Simulation summary

r²SCAN molecular dynamics predicts that one impact of a neutral 25 eV Kr atom on single layer of MoS2 (θ = 0°, trajectory passing 1.44 Å from one outermost S and 1.89 Å from a second outermost S, substrate at 0 K) (remark: one trajectory, not a mean) has a largest depth attained by Kr along the inward normal from the uppermost host atom (negative above it) of 0.19 angstrom, a distance of closest approach between the projectile and any Mo atom of 2.38 angstrom, a distance of closest approach between the projectile and any S atom of 2.07 angstrom, a largest recoil energy imparted to any one sulfur atom of the target of 1.89 eV and a largest recoil energy imparted to any one molybdenum atom of the target of 3.11 eV.

RPBE molecular dynamics gives one impact of a neutral 25 eV Kr atom on Si0.5Ge0.5(100)-(2×1), with one Cl on each dimer atom (incident along the normal, on a line that passes 0.53 Å from Cl 2.0 Å above the top and 1.22 Å from Ge at the top, slab at 0 K) (remark: not checked against measurements; one trajectory, not a mean) a largest depth attained by Kr along the inward normal from the uppermost host atom (negative above it) of -2.52 angstrom and a highest recoil energy among substrate atoms of 14.13 eV.